Simulation summary

formula & case & functional & remark & log10 of the forward rate constant in s⁻¹ (200 °C) & log10 of the forward rate constant in s⁻¹ (300 °C) & log10 of the forward rate constant in s⁻¹ (400 °C) \\
\hline
the reaction Mo((CH3)3CN)2(N(CH3)2)2* → Mo((CH3)3CN)(N(CH3)2)2* + (CH3)3CN* on Mo(110) precovered with 9.1 H per nm² & 1.75 nm² cell & harmonic transition-state theory on RPBE//rev-vdW-DF2 & may be too fast, as any rise to the separated fragments isn't counted; the reactant is unbound in this method, so this means little & 8.7 & 9.6 & 10.2 \\